First-principles data

| formula | symmetry | system | theory | remark | longitudinal wave velocity of the polycrystalline aggregate [km s⁻¹] | polycrystalline transverse sound velocity [km s⁻¹] | θ$_D$^el [K] |
|---|---|---|---|---|---|---|---|
| LaYMn4Si4 | Cmmm | - | PBEsol | - | 6.231 | 3.502 | 462.4 |
| orthorhombic Ca$_2$Fe$_2$Cu | Immm, no. 71 | - | r2SCAN | not the ground state | 4.507 | 2.669 | 320.7 |
| Gd3Al5O12 | Ia-3d | on the lattice of Gd3Ga5O12 | PET-OMat-S (machine-learned potential) | - | 6.509 | 3.927 | 560.8 |
| KAsN2 | Fd-3m | - | PET-OMAD-S (machine-learned potential) | - | 6.560 | 3.656 | 472.4 |
| tetragonal Ti$_2$PtSiGe | I4/m, no. 87 | - | PBEsol | - | 5.849 | 3.272 | 440.2 |
| cubic Ti$_6$Ga$_2$S | Fm$\bar{3}$m, no. 225 | - | HSE06 | - | 6.388 | 3.447 | 449.1 |
| cubic SrVF$_6$ | Fm$\bar{3}$m, no. 225 | on the lattice of SrMoF6 | PET-OMat-S (machine-learned potential) | - | 4.550 | 2.418 | 288.7 |
| tetragonal CoPd$_3$Ni$_4$ | I4/mmm, no. 139 | - | r2SCAN | - | 5.418 | 2.759 | 397.7 |